First-principles data

Mg<sub>2</sub>GaVP<sub>4</sub> (I-4) was studied in hybrid DFT (HSE06), where its calculated band gap equals 0.76 eV. MoO<sub>2</sub>Se (P4/mmm) was studied in PBEsol+U, where its calculated band gap equals 0.00 eV. Ag9InBi2 (P-6m2) was studied in DFT (PBE), where its formation energy equals 0.12 eV atom⁻¹. Within MACE-MPA-0 (machine-learned potential), Pb<sub>2</sub>O<sub>3</sub> (Cmcm) (remark: doubtful: it includes the strain energy of another functional's geometry) is found to have a formation energy of -1.11 eV atom⁻¹. Measurements on Pb2O3 (P21/c) find a formation enthalpy of -491.7 kJ/mol (298 K). Within DFT (PBEsol), CdZn3O4 (P3m1) (+3% uniaxial strain along [0001]) (remark: without LO-TO splitting) is found to have a highest-frequency Γ mode without LO–TO splitting of 555 cm^-1. Within EAM (force field), L12 Pd<sub>3</sub>Fe is found to have an isotropic aggregate V<sub>P</sub> of 4.977 km/s, a polycrystalline transverse sound velocity of 2.299 km/s and an elastic Debye temperature θ<sub>D</sub> of 319.6 K. InB5N3P3 (Amm2) was studied in PBE+D3(BJ) (remark: without LO-TO splitting), where its highest-frequency Γ mode without LO–TO splitting equals 1619 cm^-1. trigonal Ga4S2SeTe (P3m1) was studied in PBE0, where its calculated direct gap E<sub>g</sub>,dir equals 1.529 eV. Within DFT (PBE), a sheet of AuGaBr<sub>4</sub> is found to have an ionization potential of 5.49 eV. PdNiGe2 (Pmn21) was studied in optB88-vdW, where its N(E) within ~0.2 eV of E<sub>F</sub> equals 0.324 states/eV per atom. Within hybrid DFT (HSE06), Zr3Si3N8 (P-6) is found to have a calculated direct gap E<sub>g</sub>,dir of 3.274 eV. Within PBE+U, CsRb2Fe2F7 (I4/mmm) is found to have a magnetic moment of 0.00 μ_B/atom. Within vdW-DF-cx, ordered AlAs<sub>0.5</sub>Sb<sub>0.5</sub> (P-4m2) is found to have an average electron effective mass of 0.13 m0. GaAlNP (Pmm2) (+1% uniaxial strain along [100]) was studied in MACE-MPA-0 (machine-learned potential), where its V/N equals 15.4 Å^3/atom. Within DFT (PBEsol), CoPtGeSi (P2<sub>1</sub>) is found to have a calculated band gap of 0.00 eV. Within HSE03, Pb2GeSiO8 (Cmm2) (on the lattice of Sn2GeSiO8) is found to have a calculated band gap of 1.89 eV. Within DFT (PBEsol), Ca<sub>5</sub>CdO<sub>6</sub> (Cm) (+1.5% uniaxial strain along [100]) is found to have a V/N of 16.0 Å^3/atom. Within DFT (r2SCAN), CrMoN<sub>2</sub> (P-3m1) (remark: doubtful) is found to have a N(E) within ~0.2 eV of E<sub>F</sub> of 0.640 states/eV per atom and a Fermi velocity averaged over the Fermi surface of 4.577 10⁵ m/s. TiNb<sub>2</sub>TaC<sub>4</sub> (P2/m) (+0.8% biaxial strain in the (010) plane) was studied in optB86b-vdW, where its N(E) within ~0.2 eV of E<sub>F</sub> equals 0.354 states/eV per atom. GeSiO4 (Imm2) (at 7.5 GPa) was studied in DFT (PBEsol), where its calculated band gap equals 3.85 eV. PbSnTe<sub>2</sub> (P4/mmm) (+0.75% uniaxial strain along [100]) was studied in vdW-DF, where its calculated direct gap E<sub>g</sub>,dir equals 0.472 eV. MgBi2TiO6 (R3) (-0.8% biaxial strain in the (0001) plane) was studied in DFT (LDA), where its out-of-plane strain ε<sub>⊥</sub> for the (0001) orientation equals 0.629 %. Within DFT (PBE), AgCuAs2S2 (Pmn21) (-2% biaxial strain in the (010) plane) is found to have a N(E) within ~0.4 eV of E<sub>F</sub> of 0.083 states/eV per atom, an elastic strain energy of 5.133 meV atom⁻¹ and a half-trace of the in-plane stress tensor (compression negative) of -1.853 GPa. TiCd<sub>2</sub> (P6<sub>3</sub>/mmc) (on the lattice of TiZn2) was studied in LAK, where its magnetic moment equals 0.43 μ_B/atom.